Simulation summary

When tetragonal In2LiAsS2 (#119) is calculated with DFT-PBEsol, the electron effective mass m* is 0.10 mₑ.